DFT results

We ran r2SCAN meta-GGA on IrCo₅ (Cmmm) and found that its unscreened plasma energy of the conduction electrons is 6.50 eV, its lowest principal unscreened plasma frequency is 6.23 eV, its lowest bulk plasmon energy is 21.77 eV, its LSPR quality factor −ε′/ε″ (λ = 633 nm) is 0.31, its solar absorptance of an opaque sample is 31 % and its visible transmittance T_vis at a film thickness of 10 nm is 18 %. We ran r2SCAN+rVV10 on In₃TeSe₃ (R3̄) and found that its solar absorptance of an opaque sample is 65 %, its visible transmittance T_vis at a film thickness of 10 nm is 48 %, its energy width ΔE of the hyperbolic window is 0.00 eV and its avg. Im ε_inter for λ from 800 to 2500 nm is 13. When CaGeS₃O₁₂ (R3c) is calculated with r2SCAN meta-GGA, the energy separation between the two highest valence bands is 0.00 eV. When Ti6CrGa5 (Immm) is calculated with r2SCAN meta-GGA, the V/N is 16 A^3/atom. When BaLaAuSeS2 (Cmcm) is calculated with r2SCAN+rVV10, the distance to the convex hull is 44 meV/atom, the cohesion energy is 5.03 eV atom⁻¹, the ρ is 6.34 g/cm3 and the heat of formation with spin-orbit effects included is -1.845 eV atom⁻¹. When SnIn₂Pd₈ (Immm) is calculated with r2SCAN meta-GGA, the V/N is 17 A^3/atom. When Zn₅Ca (Cmcm) is calculated with r2SCAN meta-GGA, the average partial charge on calcium by Bader partitioning is 1.39 e and the average partial charge on zinc by Bader partitioning is -0.28 e. We ran r2SCAN meta-GGA on Au₇Pt₂ (P6̄2m) and found that its C_abs/V of a small sphere in water (400–700 nm) is 21 μm²/μm³ and its C_abs/V of a small sphere in water (700–1350 nm) is 4.8 μm²/μm³. When kyawthuite (BiSbO₄) is calculated with r2SCAN + SOC, the magnitude of the valence-band spin splitting is 0.00 meV, the coefficient α of the SOC-induced valence-band spin splitting is 0.00 eV Å, the energy separation of the spin-split conduction bands is 0.00 meV and the SOC-induced spin-splitting parameter α (conduction band) is 0.00 eV Å. When AlCo₃V₂ (Cmmm) is calculated with r2SCAN meta-GGA, the V–Co nearest-neighbor distance is 2.45 Å and the Co–Al nearest-neighbor distance is 2.50 Å. We ran r2SCAN meta-GGA on Mn₂CaSr₄O₆S₂ (P4̄m2) and found that its plasma energy ħω_p is 1.02 eV, its square root of the mean-square Fermi velocity is 2.19 ×10⁵ m/s, its λ × ρ_0 is 130 ×10⁻¹⁶ Ω m², its min. plasma freq. is 0.16 eV, its ħω_p (max) is 1.25 eV and its ρ × λ (best axis) is 88.3 ×10⁻¹⁶ Ω m². We ran r2SCAN+U on BiCr2WO8 (Cmmm) and found that its elastic tensor component C44 is 106 GPa, its elastic tensor component C55 is 88.6 GPa and its elastic tensor component C66 is 40.5 GPa.